An added Al atom (bonded to 4 O at 1.75 to 1.82 Å; 3.3 Å into the amorphous In2O3 from the interface) at Al on In's site with added H (charge +3; 4.1 Å into the amorphous In2O3 from the interface) in a stack of amorphous HfO2 on amorphous In2O3 was studied in PBEsol ΔSCF on HSE06 geometries (remark: atoms' shifts narrowly missed their lab check; one small model of the interface; includes a wider rearrangement of the stack), where its XPS binding energy of Al 2p from the valence-band edge of amorphous In$_{2}$O$_{3}$, with single-line calibration to experiment equals 72.23 eV. Within r²SCAN ΔSCF, an Al atom (bonded to 1 O at 1.87 Å and 7 Ti at 2.74 to 3.10 Å; 3.2 Å from the defect's centre; in the electrode's outer plane) at La on Ti's site (0.5 Å outside the electrode's outer plane) in a stack of Ti$_{3}$AlC(001)/m-HfO$_{2}$(001)/Ti$_{3}$AlC(001) stack (remark: atoms' shifts narrowly missed their lab check; one small model of the interface; atoms move off their sites; the stack's own moments are left out) is found to have an Al 2p core-electron binding energy (CEBE) from the Fermi level, with one-line calibration to experiment of 72.43 eV. An Al atom (bonded to 5 O at 1.76 to 2.12 Å; 5.0 Å into the amorphous Al2O3 from the electrode's outer plane) in a stack of amorphous Al2O3 between TaN(001) electrodes was studied in PBEsol ΔSCF on r²SCAN geometries (remark: atoms' shifts narrowly missed their lab check; one small model of the interface; the stack has a lower, rebuilt form; the oxide's binding energies are probably too high), where its Al 2p core-electron binding energy (CEBE) from the Fermi level, with one-line calibration to experiment equals 76.26 eV.